DFT results

SnPtO<sub>4</sub> (Cmmm), (010) slab, 6.6 Å film; HISS+SOC; ionization potential 8.1 eV
Au<sub>5</sub>Sn<sub>4</sub> (I4/m), (001) slab, 6.1 Å film; HSE06 hybrid DFT (remark: doubtful: the k-mesh, or the interpolation on it, may be too coarse); work function 4.6 eV
Mg<sub>2</sub>NiS<sub>2</sub>O<sub>2</sub> (Cmmm); TPSS; net magnetic moment 0.1 μB per atom
CaMg<sub>5</sub>Se<sub>6</sub> (P31m); DFT (PBEsol); volume 27 Å³ per atom